DFT results

formula, space group, system, measured, method, remark, result
BaAu2SnSe4, P422, (100) surface, -, r²SCAN, -, surface energy 0.2 J/m²
N41Ti34, Amm2, -, -, r²SCAN, -, formation energy -1.7 eV atom⁻¹
MnTiO4, P4/m, -, -, r²SCAN+U, -, area-weighted mean surface energy from the Wulff construction 0.87 J/m²; Wulff area fraction of the main facet family 42 %; flatness of the equilibrium crystal habit 1; Wulff shape elongation 1.78; particle sphericity from the Wulff construction 0.89; energy of formation for a particle 5 nanometres in size -2.428 eV atom⁻¹
NiO14Re2TeZn2, P-3, -, -, r²SCAN+rVV10, -, calculated density 6.06 g/cm³; formation energy ΔEcp relative to the most competing phases 12 meV atom⁻¹; E_coh per atom 4.82 eV atom⁻¹
AsLa3S3, R3c, "neutral V_S center, S-rich", -, r²SCAN, -, ΔEf 4.5 eV
O5V2, P3112, -, O5V2 (Pmmn): bulk modulus = 50 GPa, r²SCAN, -, incompressibility 57 GPa
Au8Ge4Mg9PtSn5, I-4m2, -, -, r²SCAN, -, incompressibility 82 GPa
AuO2Rb, Cmcm, -, -, G0W0@r²SCAN (with r²SCAN's spin-orbit coupling added), -, "computed min. direct gap (G0W0, incl. SOC) 4.57 eV; computed G₀W₀+SOC gap difference Eg(direct) − Eg(fundamental) 0.46 eV"
Ti2CBi, P63/mmc, -, -, r²SCAN+rVV10, -, calculated density 8.35 g/cm³; formation energy ΔEcp relative to the most competing phases 47 meV atom⁻¹; E_coh per atom 5.65 eV atom⁻¹; N(EF) 0.73 per eV per atom
S24Sc4Zr9, C2/m, -, -, r²SCAN, -, magnetic moment 0.0 μB per atom
Na2Hf6P3Te6, P-31m, -, -, r²SCAN+rVV10, -, calculated density 7.85 g/cm³; formation energy ΔEcp relative to the most competing phases -24 meV atom⁻¹; E_coh per atom 5.21 eV atom⁻¹; N(EF) 0.27 per eV per atom
Te2S, C2, interstitial H, -, "the study of a defect (r²SCAN+rVV10, against HSE06's band edges)", -, "E_form (mid-gap Fermi level, growth conditions favoring the defect) 1.25 eV"
Ag2Bi2Ca2Ge2H2O2Se7, P21/m, -, -, r²SCAN+rVV10, -, computed smallest direct gap 0.93 eV
AlInS4Si, I222, -, -, r²SCAN, -, incompressibility 21 GPa
GeNaSe5Sr5, P2, -, -, HSE, -, computed energy band gap 0.5 eV
Cu4SbSn3, P-6m2, -, -, r²SCAN+rVV10, -, formation energy 0.0 eV atom⁻¹
(100)-oriented ordered Hf0.25Ti0.75N surface, Pm-3m, slab: large, -, r²SCAN, -, hydrogen adsorption energy calculated with the r²SCAN functional -0.32 eV
Dy9F11H4Nd6O15, Cm, Ca_Dy center, -, "r²SCAN, against HSE06's band edges", 4f levels left out, donor energy level below the bottom of the conduction band 2.81 eV; acceptor level above the VBM 2.62 eV; deepest defect level measured from the nearest band edge 2.62 eV
(10-11)-oriented ordered GeTe0.5Se0.5 surface, P63mc, -, -, r²SCAN, -, surface energy 0.3 J/m²
GeMg11S4Se8, R-3m, -, -, "the study of doping limits (r²SCAN, against HSE06's band edges)", -, p-type pinning energy relative to the VBM -0.18 eV; n-type dopability limit below the conduction-band minimum (CBM) 1.77 eV
F6SiZn, R-3, -, -, r²SCAN, -, volume per atom 11 Å³ per atom
NdIr2Si2, I4/mmm, "(001) surface, another cut", -, r²SCAN, -, surface energy 1.6 J/m²
AlNb4O14SiSr3Y, P21, -, -, r²SCAN, -, volume per atom 13 Å³ per atom
(211)-oriented BPSi2 surface, I-42d, -, -, r²SCAN, may be polar, surface energy 1.8 J/m²